DFT results

Q: What does phonons alone in r2SCAN, at 300 K give for SrPd4Cu5Zn4 (I4/mcm)?
A: The mean free path of electrons at 300 K in r2SCAN is 16.9 nm.

Task: estimate the r²SCAN result for Ti4Ta5O(310) surface (Immm).
Answer: surface energy 2.1 J/m²

Q: What does r²SCAN give for NbGeAs (P4/nmm)?
A: The formation energy is -0.5 eV per atom.

Q: What does HSE give for Ga2PTe (P-3m1)?
A: The calculated band gap is 1.3 eV.

Q: What does r²SCAN give for CdZn2Sb3 (P21/c)?
A: The formation energy is -0.1 eV per atom.

Q: What does r2SCAN+rVV10 give for K4Ag2InAlAs4 (C2/m)?
A: The volume is 26 Å³ per atom.

Q: What does HSE give for stannite-type silver zinc tin sulfide?
A: The calculated band gap is 1.4 eV.

Q: What does r²SCAN give for Ta2NbB2(210) surface (Cmmm)?
A: The work function is 4.2 eV.

Task: estimate the r²SCAN result for Li3Zn2Sn4 (P63/mmc).
Answer: shear modulus 30 GPa and Young's modulus 74 GPa

Q: What does r²SCAN give for Li3MgUO4N (Cm)?
A: The volume is 10 Å³ per atom.

Q: What does r²SCAN give for Mg4Hf3Zr9C3N13 (R3m)?
A: The volume is 12 Å³ per atom.

Task: estimate the r2SCAN+rVV10 result for AlSi4C4N (R3m).
Answer: calculated least direct gap 1.71 eV

Q: What does linear response in r2SCAN give for ScMgB4 (Pmma)?
A: The electron-phonon coupling λ in r2SCAN is 0.25.

Q: What does r²SCAN give for In2SnTe3 (Immm)?
A: The net magnetic moment is 0.0 μB per atom.

Task: estimate the DD-RSH-CAM with spin-orbit coupling result for GaAlO3 (Pnma).
Answer: calculated excess of the least direct gap over the band gap by DD-RSH-CAM 0.00 eV

Q: What does r²SCAN give for CaMgCd2O4 (Pmn21)?
A: The shear modulus is 21 GPa and the Young's modulus is 60 GPa.